First-principles data

HSE06 on r²SCAN geometries run on GaN [P63mc], interstitial Mg at the threading edge (a-type) dislocation, Burgers vector 1/3⟨11-20⟩, line along [0001], glide plane (1-100), core structure: 5/7 ring, one defect per 10.4 Å of line (remark: the same calculation in r2SCAN missed its lab check in Si; the core shifts or is rebuilt, so it depends on the defects' spacing) finished: binding energy to the dislocation (positive if they attract, Fermi level 1.6 eV above the valence band) = 3.99 eV, binding energy to the dislocation (positive if they attract, Fermi level 2.8 eV above the valence band) = 6.94 eV
r²SCAN run on coincidence interface of Si-terminated CoSi2(111) with two sheets of graphene, commensurate 3:7 surface cells, θ = 10.9°, ε(graphene) = 0.1%, 0.1% (remark: not checked against measurements; an idealized interface) finished: work of cleaving inside the CoSi2, leaving its interfacial layer attached = 3.23 J/m²
harmonic transition-state theory on RPBE//rev-vdW-DF2 run on Al(C2H5)F* dissociation to AlF* + C2H5* on Al3Ti(110)-Al finished: log10 of the forward rate constant in s⁻¹ (200 °C) = 7.4, log10 of the forward rate constant in s⁻¹ (300 °C) = 8.3, log10 of the forward rate constant in s⁻¹ (400 °C) = 9.0, log10 of the backward rate constant in s⁻¹ (300 °C, per site at unit coverages) = 11.9
rev-vdW-DF2 run on NH2/NH-terminated β-Si3N4(0001) (6.0 NH2 nm⁻², 6.0 NH nm⁻²), band of the bend of NH bonded to two Si (the higher in wavenumber of 2 such; 2 modes per cell) at the reacting site before the step N-H* + MoF6 → N-MoF5* + HF, cell covering 1.5 square nanometres (remark: not checked against measurements) finished: infrared intensity (per cell, field normal to the surface) = 21 km/mol
HSE run on Ga vacancy near the interface of Al2O3 on GaN(0001), GaN (0001) Ga-face against Al2O3, interface 1, 0.8 Å into GaN, site bonded to 3 N + 1 O (remark: one site in one model; a metastable level; the defect moves or rebonds away from this site; includes a wider rearrangement of the stack; not converged with the cell's size; a broken-symmetry spin state; this method missed its lab check; includes rebonding) finished: mass-weighted displacement ΔQ between the charge states (+1/0) = 19.9 amu^½ Å
r²SCAN+rVV10 run on free-standing (101)-cut membrane of rutile-structured SnO2 (P42/mnm) comprising 6 cationic layers, biaxially strained by +2%, no adsorbates (remark: the same calculation in HSE06 missed its lab check; the k-mesh can miss a band edge) finished: ionisation energy (from the bulk band edge, mean of both faces) = 7.67 eV
r²SCAN + Landauer transport run on Al at the fcc Cu Σ13(320)[001] STGB, occupying Cu lattice sites, 4.34 solutes per nm² (remark: this method missed its lab check on pure metals' clean boundaries; may not be converged) finished: specific resistance added to the clean boundary's = 0.053 fΩ m², specific resistance = 0.170 fΩ m², mean electron reflection probability = 16.5 %, Landauer conductance per area = 0.9721 ×10¹⁵ S/m²
r²SCAN run on interstitial F at the (011) twin boundary in MnP-type NiSi, one solute atom per 0.66 nm² (remark: not checked against measurements) finished: Rice-Wang change in the work of separation per solute atom (negative if embrittling) (solute at its most stable site on either fracture surface) = -4.79 eV, change in the work of separation per area (solute at its most stable site on either fracture surface) = -1.16 J/m², free-surface segregation energy from an interstitial site in bulk NiSi (negative if bound) (solute at its most stable site on either fracture surface) = -5.34 eV
r²SCAN+rVV10 run on Si-doped polar orthorhombic HfO2 (Pca2₁) with Si on 6.25% of cation sites, epitaxially strained to the (111) plane of the polar phase at +1% biaxial strain, in its own lowest-energy orientation, single Hf30Si2O64 SQS finished: volume per cation site = 33.29 Å³, mean in-plane stress (positive if tensile) = 2.4 GPa
ωB97X-D3(BJ) run on gaseous AuCl(N2)⁻, doublet, in loosely held pieces, anion of: chloro(dinitrogen)gold finished: Hirshfeld charge on the Au atom = -0.40 e, Hirshfeld charge on the Cl atom = -0.55 e, Hirshfeld spin population on the Au atom = 0.84, Hirshfeld spin population on the Cl atom = 0.15
r²SCAN+rVV10//rev-vdW-DF2 run on reaction 2 RhAl(s) + [RhCl3]2(g) → 2 AlCl3(s) + 4 Rh(s) (remark: this method missed its lab check, putting depositions too far uphill) finished: electronic reaction energy = -7.71 eV, reaction free energy with each gas at 1 bar (200 °C) = -6.30 eV, reaction free energy with each gas at 1 bar (300 °C) = -6.02 eV, reaction free energy with each gas at 1 bar (400 °C) = -5.75 eV
transition-state theory with Eckart tunneling on ωB97M-V//ωB97X-D3(BJ) run on gas-phase protolysis MoCp(CO)2(NO) + N2H4 → Mo(NH2NH)(CO)2(NO) + CpH (remark: this method missed its lab check on rates) finished: log10 of the rate constant in cm³ molecule⁻¹ s⁻¹ (100 °C, high-pressure limit) = -33.5, log10 of the rate constant in cm³ molecule⁻¹ s⁻¹ (200 °C, high-pressure limit) = -29.6, log10 of the rate constant in cm³ molecule⁻¹ s⁻¹ (300 °C, high-pressure limit) = -27.1, log10 of the rate constant in cm³ molecule⁻¹ s⁻¹ (400 °C, high-pressure limit) = -25.3